Calculated properties

r²SCAN run on c-boron nitride, boron self-interstitial (Bᵢ), charge 0, C2v symmetry, atom: the defect's B, with 1 N and 2 B as neighbours finished: single-atom (Einstein) wavenumber (stiffest axis, with all other atoms held) = 1395 cm-1, single-atom (Einstein) wavenumber (middle axis, with all other atoms held) = 1028 cm-1, single-atom (Einstein) wavenumber (softest axis, with all other atoms held) = 524 cm-1
r²SCAN run on AlN (aluminum nitride), pair made of a boron dopant on an aluminum site and a carbon dopant on a nitrogen site (B_Al–C_N), charge +2, Cs symmetry, atom: the defect's B, with 2 N and 1 C as neighbours finished: single-atom (Einstein) wavenumber (stiffest axis, with all other atoms held) = 971 cm-1, single-atom (Einstein) wavenumber (middle axis, with all other atoms held) = 811 cm-1, single-atom (Einstein) wavenumber (softest axis, with all other atoms held) = 611 cm-1
r²SCAN run on theta-aluminium oxide, pair made of an oxygen monovacancy and hydrogen in an interstitial position (V_O–Hᵢ), charge +1, at a 3-fold site of O, Cs symmetry, atom: the defect's H, with 3 Al as neighbours (remark: the H fills the vacancy) finished: single-atom (Einstein) wavenumber (stiffest axis, with all other atoms held) = 1522 cm-1, single-atom (Einstein) wavenumber (middle axis, with all other atoms held) = 884 cm-1, single-atom (Einstein) wavenumber (softest axis, with all other atoms held) = 870 cm-1
r²SCAN run on GaN (gallium(III) nitride), pair made of a germanium dopant on a gallium site and a phosphorus dopant on a nitrogen site (Ge_Ga–P_N), charge +1, Cs symmetry, atom: the defect's P, with 1 Ge and 3 Ga as neighbours finished: single-atom (Einstein) wavenumber (stiffest axis, with all other atoms held) = 457 cm-1, single-atom (Einstein) wavenumber (middle axis, with all other atoms held) = 437 cm-1, single-atom (Einstein) wavenumber (softest axis, with all other atoms held) = 429 cm-1
r²SCAN run on zinc-blende GaAs [F-43m], Be on Ga's site next to N on As's site, charge -1, C3v symmetry, atom: the defect's N, with 1 Be and 3 Ga as neighbours finished: single-atom (Einstein) wavenumber (stiffest axis, with all other atoms held) = 464 cm-1, single-atom (Einstein) wavenumber (middle axis, with all other atoms held) = 440 cm-1, single-atom (Einstein) wavenumber (softest axis, with all other atoms held) = 440 cm-1
RPBE at r2SCAN's lattice run on β-gallia [C2/m], pair made of a beryllium dopant on a gallium site and a tin dopant on a gallium site (Be_Ga–Sn_Ga), charge 0, at a 4-fold site of Ga and a 6-fold site of Ga, Cs symmetry, atom: the defect's Be, with 4 O as neighbours finished: single-atom (Einstein) wavenumber (stiffest axis, with all other atoms held) = 721 cm-1
r²SCAN run on HfO2 [Pca21], vacancy of O next to interstitial H, charge -1, at a 4-fold site of O, C1 symmetry, atom: the defect's H, with 3 Hf and 4 O as neighbours finished: single-atom (Einstein) wavenumber (stiffest axis, with all other atoms held) = 1662 cm-1, single-atom (Einstein) wavenumber (middle axis, with all other atoms held) = 1391 cm-1, single-atom (Einstein) wavenumber (softest axis, with all other atoms held) = 995 cm-1